threefold-coordinated Ge with two O and one Ge neighbours and an unpaired dangling bond, near the GeO₂/Ge(001) interface (model 2), 1.1 Å into the amorphous GeO2 from interface 1, total charge 0, reaction: Ge-H + HF → Ge-F + H2 by HISS (remark: one path at one site in one model; not checked against measurements) → energy of the initial state with respect to a lone neutral passivated site and a free HF molecule -0.13 eV, transition state (TS) energy with the non-interacting neutral passivated defect and HF gas molecule as the reference 1.69 eV, relative energy of the final state (zero = neutral passivated site alone + HF gas) 0.28 eV, energy of the separated products relative to the separated reactants -0.33 eV
near-interface Ga dangling bond backed by three N, SiO₂ on the polar faces of GaN, 0.7 Å into the GaN from interface 1, the Ga face, (0001), of GaN against SiO2, total charge 0, reaction: among the atoms of Ga-H + HF, a step that breaks Ga-H and F-H and forms Ga-F, Ga-H and H-H by r2SCAN+rVV10 (remark: one path at one site in one model; an end point may not be fully relaxed; the path dips below its start; not checked against measurements) → energy of the initial state with respect to a lone neutral passivated site and a free HF molecule -0.95 eV